Calculations on the (010) facet of orthorhombic Pt4Pd3 in Immm (7.8 Å film) with r2SCAN yield a D(E) averaged from about 0.2 eV below to about 0.2 eV above EF of 1.677 states/eV per atom.
Calculations on a thin (100)-oriented layer of SrMg2PtGa (about 9 Å thick, with Al for the outermost Ga) with HISS yield a D(E) averaged from about 0.2 eV below to about 0.2 eV above EF of 0.432 states/eV per atom.
With HSE06, we obtain for the (010) facet of monoclinic TiAl5 in C2/m (12.8 Å film) a D(E) averaged from about 0.2 eV below to about 0.2 eV above EF of 0.396 states/eV per atom.
With PBEsol, we obtain for a thin (0001)-oriented layer of rhodium (about 13 Å thick) a D(E) averaged from about 0.2 eV below to about 0.2 eV above EF of 1.729 states/eV per atom.
With N12, we obtain for the (110) facet of tetragonal Hf3RuZn2 in P4/mmm (6.9 Å film) a D(E) averaged from about 0.2 eV below to about 0.2 eV above EF of 1.029 states/eV per atom.
With LDA, we obtain for the (101) facet of tetragonal SrRh2Sn2 in I4/mmm (12.3 Å film) a D(E) averaged from about 0.2 eV below to about 0.2 eV above EF of 0.656 states/eV per atom.
Calculations on a (10-11) film of Fr2BiF6 (about 8 Å thick (on the ordered crystal's own axes), with Cl for the outermost F) with r2SCAN yield a D(E) averaged from about 0.2 eV below to about 0.2 eV above EF of 0.244 states/eV per atom.
Calculations on the (10-10) facet of trigonal Zr3C2N in P-3m1 (8.5 Å film) with PBEsol yield a D(E) averaged from about 0.2 eV below to about 0.2 eV above EF of 0.613 states/eV per atom.
Calculations on trigonal PdNi3GeSi in P3m1 with r2SCAN+rVV10 yield a D(E) averaged from about 0.2 eV below to about 0.2 eV above EF of 0.534 states/eV per atom.
Calculations on the (100) facet of tetragonal Mg2ScZn in I4/mmm (9.0 Å film) with LDA yield a D(E) averaged from about 0.2 eV below to about 0.2 eV above EF of 0.666 states/eV per atom.
With r2SCAN+D3(BJ)-ATM, we obtain for the (100) facet of tetragonal Ti2VGe2 in P4/mbm (13.1 Å film) a D(E) averaged from about 0.2 eV below to about 0.2 eV above EF of 0.608 states/eV per atom, a near-EF spin polarization of -35.47 % and a maximum atom-resolved spin moment of 2.167 μB.
With PBEsol, we obtain for the (110) surface of Mg3Zn2Sn in P4/mmm (4.7 Å film) (remark: doubtful) a D(E) averaged from about 0.2 eV below to about 0.2 eV above EF of 0.305 states/eV per atom.
With HSE06, we obtain for the (10-10) facet of trigonal TiNi3Zn2 in P-3m1 (10.6 Å film) a D(E) averaged from about 0.2 eV below to about 0.2 eV above EF of 0.452 states/eV per atom.
With LDA, we obtain for the (010) facet of orthorhombic ZrPt4Pd in Cmcm (11.9 Å film) a D(E) averaged from about 0.2 eV below to about 0.2 eV above EF of 0.751 states/eV per atom.
With LDA, we obtain for the (010) surface of WPt2 in Immm (7.9 Å film) a D(E) averaged from about 0.2 eV below to about 0.2 eV above EF of 0.952 states/eV per atom.
With vdW-DF3-opt1, we obtain for a thin (110)-oriented layer of Ti2NbRu3 (about 9 Å thick ({110} on the underlying cubic axes)) a D(E) averaged from about 0.2 eV below to about 0.2 eV above EF of 0.708 states/eV per atom.
Calculations on a 2D form of rhombohedral Cu2MoCl6 in R3 (2 layers) with rVV10 yield a D(E) averaged from about 0.2 eV below to about 0.2 eV above EF of 0.563 states/eV per atom, a near-EF spin polarization of 99.98 % and a maximum atom-resolved spin moment of 1.663 μB.
Calculations on tetragonal CoAu2Zn5 in I4/mmm with r2SCAN yield a D(E) averaged from about 0.2 eV below to about 0.2 eV above EF of 0.351 states/eV per atom.
With r2SCAN, we obtain for the (10-10) surface of ScPdGa in P-62m (12.6 Å film) a D(E) averaged from about 0.2 eV below to about 0.2 eV above EF of 0.600 states/eV per atom.
Calculations on the (110) facet of cubic CaLaZnIn in F-43m (5.3 Å film) with PBEsol yield a D(E) averaged from about 0.2 eV below to about 0.2 eV above EF of 0.704 states/eV per atom.
Calculations on the (100) facet of orthorhombic Pt2GeBi in Pbcm (7.8 Å film) with SG4 yield a D(E) averaged from about 0.2 eV below to about 0.2 eV above EF of 0.553 states/eV per atom.
Calculations on the (10-10) surface of LaIr2PdAl4 in R-3m (4.9 Å film) with r2SCAN+SOC (remark: doubtful) yield a D(E) averaged from about 0.2 eV below to about 0.2 eV above EF of 0.478 states/eV per atom.
With HISS, we obtain for the (10-10) facet of hexagonal Mg2Cu3P in P6_3/mmc (8.6 Å film) a D(E) averaged from about 0.2 eV below to about 0.2 eV above EF of 0.091 states/eV per atom.
With PBEsol, we obtain for cubic chromium in Im-3m a D(E) averaged from about 0.2 eV below to about 0.2 eV above EF of 0.688 states/eV per atom and a Fermi velocity averaged over the Fermi surface of 5.406 10⁵ m/s.